1. Cs2GaAlH4 in Pmma: r²SCAN magnetic moment 0.00 Bohr magnetons per atom
2. BaOs2Si2 in I4/mmm: r²SCAN magnetic moment 0.00 Bohr magnetons per atom
3. tetragonal Mn2OIBr in I4mm: r²SCAN magnetic moment 0.00 Bohr magnetons per atom
4. trigonal GdVWO6 in P312: r²SCAN magnetic moment 0.56 Bohr magnetons per atom
5. wolframite-type ZnMoO4: r2SCAN+D4 magnetic moment 0.00 Bohr magnetons per atom
6. hexagonal YPd3Ga2 in P6/mmm: r²SCAN magnetic moment 0.00 Bohr magnetons per atom
7. orthorhombic Rb5GdS4 in Pmmn: GGA-PBE magnetic moment 0.70 Bohr magnetons per atom
8. tetragonal Co2NiGa in I-4m2: GGA-PBE magnetic moment 0.69 Bohr magnetons per atom
9. PaSiO4 in I41/amd: r²SCAN magnetic moment 0.17 Bohr magnetons per atom
10. rhombohedral Li4PrZnSb3 in R3m: r²SCAN (remark: 4f moments left out) magnetic moment 0.00 Bohr magnetons per atom
11. monoclinic LiBaAlSb2 in P2/m: GGA-PBE magnetic moment 0.00 Bohr magnetons per atom
12. trigonal SrGaSiH in P3m1: r²SCAN magnetic moment 0.00 Bohr magnetons per atom
13. Rh2Ga in Pnma: GGA-PBE magnetic moment 0.00 Bohr magnetons per atom
14. orthorhombic Mn2SbAs in Pnma: r²SCAN magnetic moment 1.86 Bohr magnetons per atom
15. Ba2LuRuO6 in Fm-3m: GGA-PBE magnetic moment 0.00 Bohr magnetons per atom
16. trigonal NaInV2Cl6 in P312: r²SCAN magnetic moment 0.00 Bohr magnetons per atom
17. tetragonal NaSr2LaTi4O12 in P-42m: r2SCANh magnetic moment 0.00 Bohr magnetons per atom
18. orthorhombic Cr4SiB4 in Immm: GGA-PBE magnetic moment 0.00 Bohr magnetons per atom
19. rhombohedral Rb3LaBr6 in R-3c: r²SCAN magnetic moment 0.00 Bohr magnetons per atom
20. GdBiO3 in P3m1: r²SCAN magnetic moment 0.00 Bohr magnetons per atom
21. monoclinic V3O2F4 in C2: r2SCAN+rVV10 magnetic moment 0.78 Bohr magnetons per atom
22. monoclinic TlP4Cl in P21/m: r2SCAN+rVV10 magnetic moment 0.00 Bohr magnetons per atom
23. trigonal ZrBe2Si2 in P-3m1: r²SCAN magnetic moment 0.00 Bohr magnetons per atom
24. hexagonal PbLaSbO6 in P6322: r²SCAN magnetic moment 0.00 Bohr magnetons per atom